We ran r2SCAN meta-GGA on antisite nitrogen on the gallium sublattice (N_Ga) in wurtzite gallium mononitride in P6₃mc, no. 186 (M_tot = 0 μ_B at q = +2, M_tot = 1 μ_B at q = +1, metastable state at q = +1) (remark: such values missed their lab check) and found that its E(q = +2, R_eq of q = +1) − E(q = +2, R_eq of q = +2) is 0.61 eV, its dimensionless Huang–Rhys coupling constant S for the defect relaxing in charge state +2 from its charge +1 geometry is 19, its 1D effective phonon energy ħΩ, charge +2, +2/+1 CCD is 27 meV, its E(q = +1, R_eq of q = +2) − E(q = +1, R_eq of q = +1) is 0.84 eV, its dimensionless Huang–Rhys coupling constant S for the defect relaxing in charge state +1 from its charge +2 geometry is 31 and its 1D effective phonon energy ħΩ, charge +1, +2/+1 CCD is 23 meV.

We ran HSE06 hybrid DFT on silicon-site sulfur (S_Si) in 4H-carborundum (at the k site of the Si sublattice, magnetization 0 μB (charge state 0) and 1 μB (charge state -1), metastable geometry in charge state 0) (remark: from an extrapolated curve; such values missed their lab check) and found that its E(q = -1, R_eq of q = 0) − E(q = -1, R_eq of q = -1) is 0.46 eV and its dimensionless Huang–Rhys coupling constant S for the defect relaxing in charge state -1 from its charge 0 geometry is 6.3.

We ran DD-r2SCAN on an yttrium–vacancy defect pair (Y_Al–Vac_Al) in wurtzite aluminium nitride (M_tot = 1 μ_B at q = -2, M_tot = 0 μ_B at q = -3, metastable state at q = -2) (remark: such values missed their lab check) and found that its E(q = -2, R_eq of q = -3) − E(q = -2, R_eq of q = -2) is 0.83 eV, its dimensionless Huang–Rhys coupling constant S for the defect relaxing in charge state -2 from its charge -3 geometry is 20, its 1D effective phonon energy ħΩ, charge -2, -2/-3 CCD is 35 meV, its E(q = -3, R_eq of q = -2) − E(q = -3, R_eq of q = -3) is 0.96 eV, its dimensionless Huang–Rhys coupling constant S for the defect relaxing in charge state -3 from its charge -2 geometry is 20 and its 1D effective phonon energy ħΩ, charge -3, -2/-3 CCD is 42 meV.

We ran r2SCAN meta-GGA on Ir on Al's site in α-Al2O3 in R-3c (net spin 2 μB at charge -2 and 1 μB at charge -3) (remark: one charge is never the lowest (negative U); the spin is unsure; from an extrapolated curve; such values missed their lab check) and found that its E(q = -3, R_eq of q = -2) − E(q = -3, R_eq of q = -3) is 3.05 eV.